Crystal & Space group & System & Functional & Remark & Surface energy [J/m²] \\
\hline
Ta7Ni6 & R-3m & (10-11) surface, 8.3 Å film & HSE06 & doubtful: it includes the strain energy of another functional's geometry & 2.96 \\
trigonal Zn₂HgS₃ (112̄0) & #156 & 7.8-Å-thick slab & PET-OMat-S+D3(BJ) (machine-learned potential) & - & 0.49 \\